We ran scalar-relativistic Hartree-Fock on a free pair of neutral argon and krypton atoms (lowest potential curve found, separated-atom asymptote set to zero) (remark: the same calculation in r2SCAN missed its lab check on noble gases' repulsion below 80 eV) and found that its interaction energy (1.1 Å apart) is 97.28 eV, its interaction energy (1.2 Å apart) is 68.67 eV, its interaction energy (1.3 Å apart) is 50.12 eV, its interaction energy (1.4 Å apart) is 37.96 eV, its interaction energy (1.5 Å apart) is 29.20 eV and its interaction energy (1.6 Å apart) is 22.58 eV.
When chromium incorporated on the hafnium sublattice (Cr_Hf) in baddeleyite-type HfO2 (charge 0, spin 1, about C1 symmetry, nucleus: O with 1 Cr at 1.81 Å and 2 Hf at 2.21 to 2.23 Å, 1.81 Å from the atom with the most spin) is calculated with DD-PBE0 on HSE06 geometries, the isotropic ¹⁷O hyperfine coupling a is 6.12 MHz, the axial ¹⁷O hyperfine coupling b (A∥ = a + 2b) is -6.47 MHz and the net spin on the atom (in its Voronoi cell) is -0.053 electrons.
We ran HSE06+rVV10 on r2SCAN+rVV10 geometries on one rhenium atom on free-standing graphene with a six-atom hole (one ring) whose 6 rim atoms each carry one fluorine atom (remark: the same calculation in r2SCAN+rVV10 missed its lab check; a lower state that displaces an atom of the sheet isn't counted) and found that its energy relative to an adatom on the pristine sheet (at its deepest site) is -0.57 eV.
When the gas-phase dissociation VO(OMe)3⁺ → VO(OMe)2 + OCH3⁺ (rearranged) is calculated with ωB97M-V//ωB97X-D3(BJ) (remark: not checked against measurements), the dissociation energy at 0 K is 1.07 eV.
When a free-standing 0.44 nm thick (0001) film of NbSi2 [P6222] (2 atomic layers, 300 K, current along [10-10]) is calculated with DFT-r2SCAN (remark: not checked against measurements), the ballistic conductance per width (Fermi level shifted by -0.2 eV) is 3.43 G₀/nm, the ballistic conductance per width (Fermi level shifted by -0.1 eV) is 4.02 G₀/nm, the ballistic conductance per width (Fermi level shifted by +0.1 eV) is 4.38 G₀/nm and the ballistic conductance per width (Fermi level shifted by +0.2 eV) is 3.75 G₀/nm.
When the aqueous reaction H2O + H4O4Si2 (SMILES O[Si]1(O)O[SiH2]O1) → Si(OH)3(OSiH2OH) (non-ionized species at 1 mol·L⁻¹ in pure water, solvent not modeled explicitly) is calculated with PBE0-D3(BJ)/SMD//B3LYP-D4 (remark: checked against only a few measurements), the Gibbs energy of reaction at 25 °C is -82.4 kJ/mol.
We ran DFT (LDA) on polar orthorhombic (Pca2_1) ZrO2, V on 12.5% of cation sites, compensating cation vacancies on 3.12% of cation sites (fully relaxed, one Zr27V4O64 SQS, uniform shift-across (SA) switching path through Pbcm, O passing through the cation planes) (remark: not checked against measurements) and found that its switching barrier is 112.4 meV per formula unit, its energy of the reversed state relative to the start, with the dopants left in place is 8.3 meV per formula unit and its spontaneous polarization (half the charge switched along c) is 77.5 μC/cm².
When the reaction BH2Cl* → BHCl* + H* on Rh(111) is calculated with harmonic transition-state theory on optB88-vdW//rev-vdW-DF2 (remark: the same calculation in rev-vdW-DF2 missed its lab check on barriers; no saddle was found on the path; further bonds break past the saddle), the log10 of the forward rate constant in s⁻¹ (200 °C) is 11.4, the log10 of the forward rate constant in s⁻¹ (300 °C) is 11.8, the log10 of the forward rate constant in s⁻¹ (400 °C) is 12.1 and the log10 of the reaction probability per collision from the gas (300 °C) is 0.0.